Simulation summary

crystal	symmetry	system	method	remark	total net spin on fluorine atoms [electrons]	total net spin on nitrogen atoms [electrons]	total net spin on oxygen atoms [electrons]	total net spin on titanium atoms [electrons]
anatase TiO2	I41/amd	F on O's site next to N on O's site, charge +1, spin 1/2, about Cs symmetry	r2SCAN on HSE06 geometries	this charge is never the stable one	0.00	0.83	0.21	-0.04